Formula	Space group	Case	Functional	DOS within ~0.4 eV of EF [states/eV per atom]
IrV3Zr2	P63/mmc	Hf_Zr, 25% Hf substitution	LDA	1.065